Computed values

sodium iridium sulfide (NaIrS2) (No. 194) / PET-OMAD-S (machine-learned potential) / energy of formation -0.73 eV/atom
HfRhPtMg (I-4m2) / r²SCAN / density of states within about 0.2 eV of the Fermi level 0.321 states/eV per atom / mean Fermi velocity 6.554 10⁵ m/s / Drude plasma energy (mean over directions) 5.030 eV / resistivity times mean free path, ρλ (mean over directions) 14.86 10⁻¹⁶ Ω m² / resistivity times mean free path, ρλ (along c) 6.453 10⁻¹⁶ Ω m²
chalcopyrite AgInTe2, +1.5% uniaxial deformation along [110] / HSE06 / calculated smallest direct gap 0.962 eV / energy relative to the unstrained cell 0.949 meV/atom / uniaxial stress, positive in tension 0.596 GPa; vs experiment: unstrained AgInTe2 (I-42d): smallest direct gap = 1.12 eV (300 K, absorption)
Ti3STe5 (No. 156), fixed Zr3STe5 cell / rVV10 / mean distance to the nearest neighbour 2.773 Å / mean distance from the Ti site to its first shell of neighbours 2.771 Å
In4GaP4As (I-4m2), at 0.5 GPa / GGA-PBEsol / lowest optical phonon at the zone centre (negative if imaginary) 45.26 cm⁻¹
GaIn3Sb3As (Pmm2) / HSE06 / energy of formation -0.24 eV/atom
copper zirconium chloride (Cu2ZrCl6) (No. 148) / TM (remark: doubtful) / mean electron mass 1.82 m_e
HHgOF (Pnma) / r²SCAN (remark: without LO-TO splitting) / top optical phonon 3461 cm-1
Cd2SnSiP4 (No. 82), +2.4% (110) biaxial strain, out-of-plane dimension fixed / r²SCAN / energy relative to the unstrained cell 13.65 meV/atom / mean in-plane stress, positive in tension 3.704 GPa
lanthanum yttrium oxide (LaY3O8) (No. 8) / HSE06 / density 5.517 g/cm³ / mean distance to the nearest neighbour 1.975 Å / lattice constant a 7.055 Å / lattice constant b 8.396 Å / lattice constant c 5.701 Å / β of the conventional cell 108.0 °
yttrium iridium cobalt silicide (YIrCoSi2) (No. 119), fixed CaIrCoSi2 cell / AM05 / density of states within about 0.2 eV of the Fermi level 0.436 states/eV per atom
intermetallic CaAu5 (No. 216) / HISS+SOC / density of states within about 0.4 eV of the Fermi level 0.291 states/eV per atom
calcium titanium oxide (CaTiO3) (No. 148), fixed CaZrO3 cell / r²SCAN / static permittivity 27.5; vs experiment: unstrained CaTiO3 (perovskite): static permittivity = 170 (ceramic, microwave, about 7 GHz)
intermetallic ZrAuLi (No. 107) / GGA-PBEsol / density 9.447 g/cm³ / mean distance to the nearest neighbour 2.756 Å / lattice constant a 3.419 Å / lattice constant c 8.876 Å / mean distance from the Li site to its 10 nearest neighbours 2.853 Å
intermetallic BaCdPt2Al (No. 119), fixed BaCdPt2In cell / GGA-PBEsol (remark: doubtful: it relaxed to a cell whose proportions differ from the given one's by over 8%) / lowest optical phonon at the zone centre (negative if imaginary) 57.28 cm⁻¹
aluminum tungsten nitride (AlWN3) (No. 11) / GGA-PBEsol (remark: doubtful) / hole mass (harmonic mean over directions) 1.107 m_e